rSCAN gives NiSi2 (space group Fm-3m) (+2% biaxial strain in the (111) plane) (remark: doubtful) a strain energy of 9.605 meV per atom.
SevenNet-0 (machine-learned potential) predicts that FeNi2Ge (space group P4/mmm, No. 123) (+2% biaxial strain in (001), no Poisson relaxation) (remark: not the ground state) has a strain energy of 7.202 meV per atom and a direction-averaged in-plane stress σip (positive for tension) of 4.745 GPa.